{"compound": "amorphous SiO2 with 4.1 OH/nm²", "system": "reaction [C2HN3]H* + RuO4 → [C2HN3]ORuO2(OH)* at a full inhibitor layer of 1,2,4-triazole (bound by triazole + OH* → C2H2N3* + H2O; 3.4 per nm²), less one molecule per cell,, surface cell area 1.45 nm², p = 10 Pa", "method": "transition-state theory on r2SCAN+rVV10", "remark": "not checked against measurements; from a constrained structure, not a true saddle; one patch of a glass that a learned potential made; the slab has a lower form; with estimated vibrations", "log10 of the net rate per site in s⁻¹ at 150 °C, ignoring competing reactions": -6.0, "log10 of the net rate per site in s⁻¹ at 250 °C, ignoring competing reactions": -4.9, "log10 of the net rate per site in s⁻¹ at 350 °C, ignoring competing reactions": -4.1}